According to PBEsol, Cs2LiIrBr6 in P-3m1 (remark: doubtful) has a hole mass (harmonic mean over directions) of 2.103 m_e.
According to LDA (VWN), LiZrRuBi in F-43m has a hole mass (harmonic mean over directions) of 0.642 m_e.
According to rVV10, GaAlIn2S2Se2 in Pm has a hole mass (harmonic mean over directions) of 0.212 m_e, a shear modulus (Hill average) of 16.11 GPa, a Young's modulus (Hill average) of 41.30 GPa, a highest zone-centre vibration of the computed cell of 367.9 cm⁻¹, an energy of mixing from InGaSSe and InAlSSe in the Pm structure of 4.907 meV/atom and a Poisson's ratio (Hill average) of 0.282.
At the PBEsol level, InAl2P2As in I-4m2 shows a hole mass (harmonic mean over directions) of 0.245 m_e, a shear modulus (Hill average) of 38.80 GPa, a Young's modulus (Hill average) of 99.31 GPa, an elastic constant C11 of 135.7 GPa and an elastic constant C12 of 33.17 GPa.
At the PBEsol level, Sc3In3BN7 in R3m (remark: doubtful) shows a hole mass (harmonic mean over directions) of 0.476 m_e.
At the r²SCAN level, Au2Cs3I in Immm (remark: doubtful) shows a hole mass (harmonic mean over directions) of 1.269 m_e.
At the r²SCAN level, Al2InNP2 in Imm2 (remark: doubtful: two programs disagree under PBEsol) shows a hole mass (harmonic mean over directions) of 0.330 m_e.
According to r²SCAN, In2Y2SeS5 in P1 (remark: doubtful) has a hole mass (harmonic mean over directions) of 1.070 m_e.
According to r²SCAN, AgCs2PBr6 in Fm-3m has a hole mass (harmonic mean over directions) of 0.349 m_e.
According to r²SCAN, GaHg2CuTeS3 in P1 (remark: doubtful: the gap is so narrow that the bands may be inverted) has a hole mass (harmonic mean over directions) of 0.352 m_e.
According to LDA, AgBiW2O8 in I-4 (remark: doubtful) has a hole mass (harmonic mean over directions) of 6.119 m_e.
According to BEEF-vdW, Mg4Se3Te in R3m has a hole mass (harmonic mean over directions) of 0.531 m_e, a shear modulus (Hill average) of 15.95 GPa, a Young's modulus (Hill average) of 42.34 GPa, an elastic constant C11 of 66.94 GPa and an elastic constant C12 of 29.64 GPa.
According to PBEsol, MgCd4Te5 in I-4m2 has a hole mass (harmonic mean over directions) of 0.199 m_e, a shear modulus (Hill average) of 13.55 GPa, a Young's modulus (Hill average) of 36.55 GPa, an elastic constant C11 of 62.44 GPa and an elastic constant C12 of 24.00 GPa.
At the PBEsol level, ZnCd3Se3Te in Cm shows a hole mass (harmonic mean over directions) of 0.159 m_e, a shear modulus (Hill average) of 16.45 GPa, a Young's modulus (Hill average) of 44.52 GPa, a Poisson's ratio (Hill average) of 0.353 and a longitudinal speed of sound in a polycrystal of 3.568 km/s.
According to r²SCAN, BeMgO2 in Cm has a hole mass (harmonic mean over directions) of 1.192 m_e, a shear modulus (Hill average) of 61.73 GPa, a Young's modulus (Hill average) of 163.5 GPa, a highest zone-centre vibration of the computed cell of 844.9 cm⁻¹, an energy of mixing from BeO and MgO in the P63mc structure of 151.0 meV/atom and a Poisson's ratio (Hill average) of 0.325.
According to r²SCAN, In2AlAg3Te6 in C2 has a hole mass (harmonic mean over directions) of 0.178 m_e.
According to PBEsol, Sr2Ba2P2O in I4/mmm has a hole mass (harmonic mean over directions) of 0.260 m_e, a shear modulus (Hill average) of 30.64 GPa, a Young's modulus (Hill average) of 76.62 GPa, an elastic constant C11 of 110.0 GPa and an elastic constant C12 of 24.04 GPa.
According to r²SCAN, Cs2RbKCl2F2 in P2/m (remark: doubtful) has a hole mass (harmonic mean over directions) of 4.803 m_e.
At the AK13 level, ZnLiRbO2 in C2/m shows a hole mass (harmonic mean over directions) of 2.224 m_e.
At the PBEsol level, GaWO4F in P4/nmm shows a hole mass (harmonic mean over directions) of 2.224 m_e, a shear modulus (Hill average) of 46.74 GPa, a Young's modulus (Hill average) of 121.5 GPa, an elastic constant C11 of 223.0 GPa, an elastic constant C12 of 82.06 GPa and an elastic constant C13 of 60.25 GPa.
At the r²SCAN level, Th4N4BrCl3 in I4mm shows a hole mass (harmonic mean over directions) of 1.130 m_e, a highest zone-centre vibration of the computed cell of 668.3 cm⁻¹ and an energy of mixing from ThNCl and ThNBr in the P4/nmm structure of 6.901 meV/atom.
According to PBEsol, Ba2HgTe2F2 in P-4m2 has a hole mass (harmonic mean over directions) of 0.502 m_e, a shear modulus (Hill average) of 19.63 GPa, a Young's modulus (Hill average) of 51.00 GPa, an elastic constant C11 of 81.33 GPa and an elastic constant C12 of 25.22 GPa.
According to HLE17, Al3As2Sb in Imm2 (remark: doubtful) has a hole mass (harmonic mean over directions) of 0.273 m_e.
At the LDA level, TaLiN2 in I-42d (remark: doubtful) shows a hole mass (harmonic mean over directions) of 1.521 m_e.